Benchmark for CaCd2 (P63/mmc)

Lattice constant a. Calculations give 5.982 Å with PBEsol and 5.997 Å with r2SCAN. Measurements give 5.98 Å (MgZn2 type (C14)).

Lattice constant c. Calculations give 9.447 Å with r2SCAN and 9.336 Å with PBEsol. Measurements give 9.65 Å (MgZn2 type).